DFT results

MACE-MPA-0 (machine-learned potential) run on ZrW2TiSi4 (Pm) (remark: doubtful: it relaxed to a cell whose proportions differ from the given one's by over 8%) finished: atomic volume = 15.0 Å3/atom
DFT-PBE run on CoSe, sheet finished: magnetic moment = 0.22 μB/atom